reaction Ru(PhEt)(chd)* + O* → Ru(cyclo[C(CH2CH2)CHCHCHCHCH])(chd)* + OH* on Ru(10-15), PhEt: ethylbenzene, chd: 1,3-cyclohexadiene / harmonic transition-state theory on rev-vdW-DF2 (remark: this method missed its lab check on barriers; a bond is so stretched that an adsorbate may be little more than its pieces) / log10 of the backward rate constant in site⁻¹ s⁻¹ at 300 °C and unit coverages 1.7